Simulation summary

| Crystal | Theory | Remark | Thermochemical threshold at 0 K [eV] |
|---|---|---|---|
| gas-phase dissociative electron attachment e⁻ + WOCl4(SMe2) → WOCl3(SMe2) + Cl⁻ | PBE0-D3(BJ)//ωB97X-D3(BJ) | not checked against measurements | -1.13 |
| dissociative electron attachment to gas-phase MnOBr yielding O⁻ and MnBr | B2GP-PLYP-D3(BJ)//ωB97X-D3(BJ) | not checked against measurements | 2.38 |
| gas-phase dissociative electron attachment e⁻ + GeMe(NH2)2 → Ge(NH2)2 + CH3⁻ | PBE0-D3(BJ)//ωB97X-D3(BJ) | not checked against measurements | 1.17 |
| gas-phase EI fragmentation pathway RuOF4 + e⁻ → RuOF3 + F⁺ + 2e⁻ | ωB97M-V//ωB97X-D3(BJ) | not checked against measurements | 20.19 |
| gas-phase EI fragmentation pathway WO(NH2) + e⁻ → W(NH2) + O⁺ + 2e⁻ | CCSD(T)//ωB97X-D3(BJ) | not checked against measurements; a ground state's spin is unsure | 20.87 |
| the gas-phase dissociative ionization e⁻ + LaF2 → LaF⁺ + F + 2 e⁻ | ωB97M-V//ωB97X-D3(BJ) | not checked against measurements | 12.09 |
| dissociative electron attachment to gas-phase MoH2Cl2 yielding H⁻ and MoHCl2 | ωB97M-V//ωB97X-D3(BJ) | not checked against measurements | 1.71 |
| gas-phase dissociative ionization e⁻ + SiH3(CH2tBu) → SiH3⁺ + CH2tBu + 2 e⁻ | ωB97M-V//ωB97X-D3(BJ) | not checked against measurements | 11.65 |
| gas-phase dissociative electron attachment e⁻ + SiF3(SMe) → SiF2(SMe) + F⁻ | PBE0-D3(BJ)//ωB97X-D3(BJ) | not checked against measurements | 3.36 |
| gas-phase ion-pair formation e⁻ + AlMe(PH3) → Al(PH3)⁺ + CH3⁻ + e⁻ | PBE0-D3(BJ)//ωB97X-D3(BJ) | not checked against measurements | 8.28 |
| the gas-phase dissociative ionization e⁻ + Zr(OMe)4(NH3) → Zr(OMe)3(NH3) + OCH3⁺ (rearranged) + 2 e⁻ | ωB97M-V//ωB97X-D3(BJ) | not checked against measurements | 11.99 |
| the gas-phase ion-pair formation e⁻ + RhO2 → RhO⁺ + O⁻ + e⁻ | PBE0-D3(BJ)//ωB97X-D3(BJ) | not checked against measurements | 11.29 |
| dissociative electron attachment to gas-phase AlH(OH2) yielding H⁻ and Al(OH2) | ωB97M-V//ωB97X-D3(BJ) | not checked against measurements; a structure keeps a stray imaginary mode | 2.41 |
| gas-phase EI fragmentation pathway SnH2(AsH3) + e⁻ → SnH(AsH3) + H⁺ + 2e⁻ | CCSD(T)//ωB97X-D3(BJ) | not checked against measurements | 16.28 |
| reaction FeO(OH)2(g) + e⁻ → FeO(OH)⁺(g) + OH⁻(g) + e⁻ | B2GP-PLYP-D3(BJ)//ωB97X-D3(BJ) | not checked against measurements; spin-contaminated; an electronic state is unsure | 10.73 |
| gas-phase DI process e⁻ + Rh(O2CH)3 → 2e⁻ + Rh(O2CH)2⁺ + O2CH | r2SCAN-D4//ωB97X-D3(BJ) | not checked against measurements; a ground state's spin is unsure | 12.08 |